Calculated properties

Within DFT (r2SCAN), a ZnAgPS4(100) slab [#82] (film thickness 5.7 Å) is found to have an ionization potential (IP) of 6.3 eV.

Within r2SCAN+D3(BJ)-ATM, the (100) surface of CsKPdH4 [I-4m2] (6.1 Å film) is found to have an ionization potential (IP) of 4.4 eV.

The (001) surface of Na2TiO3 [C2/c] (7.5 Å film) was studied in LAK, where its ionization potential (IP) equals 5.4 eV.

Within DFT (r2SCAN), the (010) surface of Ba4GeBr4 [C2/m] (9.5 Å film) is found to have an ionization potential (IP) of 2.4 eV.

Within DFT (r2SCAN), a Ga4BNP4(010) slab [#8] (film thickness 5.4 Å) is found to have an ionization potential (IP) of 5.6 eV.

Within DFT (r2SCAN), a Ga3InN3As(010) slab [#8] (film thickness 7.0 Å) is found to have an ionization potential (IP) of 5.3 eV.

The (001) surface of CaCO3 [P-1] (12.5 Å film) was studied in DFT (r2SCAN), where its ionization potential (IP) equals 6.3 eV.

Within HSEsol+SOC, a cubic double perovskite InKCs2Cl6(110) slab (film thickness 15.4 Å) is found to have an ionization potential (IP) of 7.5 eV.

a ZnCu2SiS3Te(010) slab [#8] (film thickness 11.3 Å) was studied in WC, where its ionization potential (IP) equals 5.5 eV.

Within DFT-PBEsol, an Y2CaSe4(110) slab [#74] (film thickness 11.6 Å) is found to have an ionization potential (IP) of 5.3 eV.

Within HISS, the (100) surface of Ba2MgS2I2 [I4/mmm] (9.9 Å film) is found to have an ionization potential (IP) of 6.0 eV.

a SnTa2O6(110) slab [#12] (film thickness 14.1 Å) was studied in r2SCAN+rVV10, where its ionization potential (IP) equals 5.7 eV.

a FeBaTeO6(11-20) slab [#149] (film thickness 10.2 Å) was studied in HISS, where its ionization potential (IP) equals 8.4 eV.

Within DFT (LDA), an ordered In0.6Ga0.4As(100) slab [#5] (film thickness 14.0 Å) is found to have an ionization potential (IP) of 4.6 eV.

Within DFT (LDA), a SnHfS3Se(110) slab [#44] (film thickness 5.2 Å) is found to have an ionization potential (IP) of 5.8 eV.

Within BEEF-vdW, a MoFr2OCl5(100) slab [#107] (film thickness 14.5 Å) is found to have an ionization potential (IP) of 5.7 eV.

Within hybrid DFT (HSE06), a GaCd2AgSe4(100) slab [#121] (film thickness 9.0 Å) is found to have an ionization potential (IP) of 6.4 eV.

Within DFT (r2SCAN), an ordered Zr0.5Ti0.5O2(001) slab [#4] (film thickness 5.1 Å) is found to have an ionization potential (IP) of 4.9 eV.

Within vdW-DF3-opt2, a TiBaF6(11-20) slab [#166] (film thickness 3.7 Å) is found to have an ionization potential (IP) of 9.1 eV.

Within DFT-PBEsol, a Na2KP(100) slab [#59] (film thickness 4.9 Å) is found to have an ionization potential (IP) of 2.6 eV.

P_S (site 2 of 5) in a sheet of Sn4ZrS10 (sublattice concentration 1/20) was studied in optB86b-vdW (remark: doubtful), where its ionization potential (IP) equals 6.4 eV.

The (010) surface of HfVO4 [P21/c] (7.7 Å film) was studied in HISS, where its ionization potential (IP) equals 7.5 eV.

Within TASK, an AgBO2(110) slab [#122] (film thickness 4.9 Å) is found to have an ionization potential (IP) of 5.2 eV.

Within DFT-PBEsol, an AuFrI2Cl(100) slab [#139] (film thickness 16.2 Å) is found to have an ionization potential (IP) of 5.8 eV.